DFT results

| formula | symmetry | system | theory | result |
|---|---|---|---|---|
| intermetallic Ba2RhAu3Sn4 | P-4m2 | - | r2SCAN meta-GGA | color coordinate L* 77; CIELAB a* 1; color parameter b* 5; C* value in CIELAB color space 6 |
| intermetallic YZnGa | P63/mmc | - | r2SCAN meta-GGA | unscreened plasma energy of the conduction electrons 3.89 eV; minimum unscreened ħω_p over polarizations 2.75 eV; lowest-energy plasmon 13.83 eV; LSPR quality factor −ε′/ε″ (λ = 633 nm) 0.37; solar absorptance at zero transmittance 44 %; daylight transmission at 10 nm thickness 39 % |
| zinc chromium oxide Zn2Cr3O8 | P63mc | - | r2SCAN+U | average spin moment per Cr atom including induced moments 2 μ_B |
| lithium cerium hafnium nitride LiCeHf2N4 | Cmcm | - | r2SCAN meta-GGA | saturation magnetisation μ_0M_s 0.094 T; degree of spin polarisation at the Fermi energy 74 % |
| strontium tin nitride Sr3SnN | Cmmm | Mössbauer hyperfine parameters of 119Sn | r2SCAN+rVV10 | Sn IS vs. CaSnO3 or SnO2 1.88 mm/s; ΔEQ(Sn) -2.10 mm/s; principal EFG component Vzz at the Sn site 24.5 ×10²¹ V/m²; EFG asymmetry parameter η at the Sn site 0.44 |
| AuCu3-type LaSn3 | - | - | r2SCAN meta-GGA | Bader partial charge averaged over La sites 1.35 e; Bader partial charge averaged over Sn sites -0.45 e |
| MnNi4Ge | C2/m | - | r2SCAN meta-GGA | theoretical Eg 0.0 eV |
| GaPt2RhSn2Y3 | Amm2 | - | r2SCAN meta-GGA | per-atom electron population of the occupied Y(4d) states 2.1; centroid of the occupied Y 4d PDOS (EF = 0) -2.69 eV; per-atom electron population of the occupied Rh(4d) states 8.4; centroid of the occupied Rh 4d PDOS (EF = 0) -2.48 eV; per-atom electron population of the occupied Pt(5d) states 9.0; centroid of the occupied Pt 5d PDOS (EF = 0) -3.51 eV |
| chromium iron phosphide CrFeP2 | Pmn21 | - | r2SCAN meta-GGA | plasma energy 2.73 eV; root-mean-square Fermi velocity 3.32 ×10⁵ m/s; ρλ 23.9 ×10⁻¹⁶ Ω m²; min. plasma freq. 1.95 eV; largest intraband plasma frequency 3.47 eV; resistivity × MFP along the best axis 13.8 ×10⁻¹⁶ Ω m² |
| yttrium nickel rhodium oxide Y2NiRhO6 | C2/m | - | r2SCAN+U shifted to the HSE06 gap | static refractive index n(0) 2.61; optical dielectric constant 6.79; refractive index at 589 nm 2.40; long-wavelength Δn 0.392; optical birefringence at 589 nm 0.406; E_onset (direct absorption, α = 1/μm) 1.60 eV |
| intermetallic BaRhPdSn2 | P4/nmm | - | r2SCAN meta-GGA | plasma energy 3.96 eV; root-mean-square Fermi velocity 5.81 ×10⁵ m/s; ρλ 19.3 ×10⁻¹⁶ Ω m²; min. plasma freq. 2.90 eV; largest intraband plasma frequency 4.39 eV; resistivity × MFP along the best axis 15.3 ×10⁻¹⁶ Ω m² |
| zirconium vanadium carbide Zr2V2C3 | C2/m | - | r2SCAN meta-GGA | shear modulus 135 GPa; Young's modulus 333 GPa; Poisson's ratio (μ) 0.23; theoretical density 6.12 g/cm3; bulk modulus (K) 207 GPa; Ranganathan–Ostoja-Starzewski anisotropy index 0.50 |
| Cu3S3TeV | R3m | - | r2SCAN meta-GGA | density of states effective mass for electrons 4.4 mₑ; effective density of states at the conduction band edge at 300 K 2.4e+20 per cm³; energy of the next conduction band above the lowest one 0.00 eV; effective hole mass 0.74 mₑ; hole DOS effective mass 1.1 mₑ; hole effective density of states (Nv) at 300 K 2.9e+19 per cm³ |
| K2PtTe2 | Immm | - | r2SCAN+rVV10 shifted to the HSE06 gap | refractive index along the a axis at 589 nm 3.64; nb(589 nm) 2.18; real part of the refractive index for E ∥ c at 589 nm 2.96 |
| intermetallic Sr4CuAu3 | Pmm2 | - | r2SCAN meta-GGA | width of the hyperbolic frequency range 0.00 eV; absorptive part ε2 of the interband dielectric function averaged from 800 to 2500 nm 23 |
| C16H12O4Sn | P-421c | - | r2SCAN+rVV10 | energy above the convex hull 417 meV per atom; cohesive energy of the solid 5.07 eV per atom; theoretical density 1.79 g/cm3; formation energy per atom including spin-orbit coupling -0.032 eV per atom |
| rubidium silver niobium oxide Rb2AgNbO4 | I-4 | - | r2SCAN shifted to the HSE06 gap | refractive index at 589 nm (E ⊥ c) 1.84; real part of the refractive index for E ∥ c at 589 nm 1.82 |
| intermetallic Ba3Ag3Sn | C2/m | - | r2SCAN meta-GGA | ρλ product along the least favorable axis 130 ×10⁻¹⁶ Ω m² |
| lithium protactinium uranium sulfide Li3PaU2S6 | C2/m | - | r2SCAN meta-GGA | g(EF) 0.25 per eV per atom |
| CrVO5 | Pnma | - | r2SCAN+U | principal EFG component Vzz at the Cr site 2.59 ×10²¹ V/m²; EFG asymmetry parameter η at the Cr site 1; Cr quadrupolar coupling constant CQ (absolute value) 9.41 MHz; highest-frequency Cr NQR line 5.43 MHz; principal EFG component Vzz at the V site 2.29 ×10²¹ V/m²; EFG asymmetry parameter η at the V site 0.71 |
| barium silver bismuth oxide Ba7AgBi2O2 | I4/mmm | - | r2SCAN+rVV10 | principal EFG component Vzz at the Ag site 3.27 ×10²¹ V/m²; EFG asymmetry parameter η at the Ag site 0.04; principal EFG component Vzz at the Bi site -11.4 ×10²¹ V/m²; EFG asymmetry parameter η at the Bi site 0.09; Bi quadrupolar coupling constant CQ (absolute value) 116 MHz; highest-frequency Bi NQR line 19.4 MHz |
| KPt4B4 | I4/m | - | r2SCAN meta-GGA | plasma energy 3.86 eV; root-mean-square Fermi velocity 5.03 ×10⁵ m/s; ρλ 18.0 ×10⁻¹⁶ Ω m²; min. plasma freq. 3.54 eV; largest intraband plasma frequency 4.44 eV; resistivity × MFP along the best axis 15.9 ×10⁻¹⁶ Ω m² |
| Cl6NaRbTe | P312 | - | r2SCAN+rVV10 | effective hole mass parallel to the ab plane 30 mₑ; c-axis hole mass mh,c 8.7 mₑ |
| calcium silver germanide Ca3Ag4Ge4 | Immm | - | r2SCAN meta-GGA | plasma energy 3.74 eV; root-mean-square Fermi velocity 5.04 ×10⁵ m/s; ρλ 19.1 ×10⁻¹⁶ Ω m²; min. plasma freq. 3.26 eV; largest intraband plasma frequency 4.35 eV; resistivity × MFP along the best axis 14.7 ×10⁻¹⁶ Ω m² |